[r2SCAN] Mo [Im-3m], F substituting for Mo in an off-center position (remark: not checked against measurements): site energy of F relative to its most favourable site, E_f − E_f,min = 0.00 eV
[r2SCAN] NiSi2 [Fm-3m], F_i defect (remark: not checked against measurements; the real crystal may never be dilute in its defects): relative formation energy of F (most stable site = 0) under extreme Ni-rich conditions, at which a native defect forms at no energy cost = 0.94 eV, relative formation energy of F (most stable site = 0) under extreme Si-rich conditions, at which a native defect forms at no energy cost = 0.84 eV, formation energy above that of the most favorable F site, for chemical potentials at the middle of their allowed range = 0.57 eV